Calculated properties

Mg3ZnO4 (Pm-3m), light: 220, lifetime: 1, gap: HSE06, bands: semilocal; HSE06, without spin-orbit coupling; calculated bandgap of the PV cell absorber 4.23 eV